LAK run on trigonal intermetallic Y3Mg2Tl (space group P-3m1, #164) (remark: doubtful: it includes the strain energy of another functional's geometry) finished: alloy formation enthalpy from the Pm-3m parent compounds YTl and YMg = -35.91 meV per atom